Calculated properties

Crystal & Space group & Method & Remark & Theoretical energy gap [eV] \\
\hline
AcLa2Na3Se6 & C2/m & HSE06 & - & 2.9 \\
GaPaS4 & I41/amd & HSE06 & - & 1.8 \\
GaRbTe3Yb & Cmcm & r²SCAN+rVV10 & - & 0.0 \\
Bi5Ce2Rh3 & Cmc21 & HSE06 & - & 0.0 \\
Cl6Cs2NaPm & Fm-3m & r²SCAN+rVV10 & 4f levels left out & 5.5 \\
CuPbS2ScSe & Cmcm & HSE06 & - & 1.5 \\
AsBr2Ca4Sb & P2/m & HSE06 & - & 1.6 \\
NaGd(SO4)2·H2O & P3221 & HSE06 & - & 7.8 \\